Calculated properties

Task: estimate the r²SCAN-D4//ωB97X-D3(BJ) result for the gas-phase abstraction Cu(dmap)2 + OH → Cu(CH3N(CH3)CH2C(CH3)O)(dmap) + H2O (dmap: 1-dimethylamino-2-propoxide) (remark: the same calculation in ωB97M-V missed its lab check on activation energies; spin-contaminated).
Answer: singlet TS enthalpy relative to isolated reactants (T = 298 K) -104.1 kJ/mol